Computed values

crystal, symmetry, method, total magnetic moment per atom [μB per atom]
tetragonal Ni2RhAu2Zn3Al, "I4mm, #107", DFT-r2SCAN, 0.00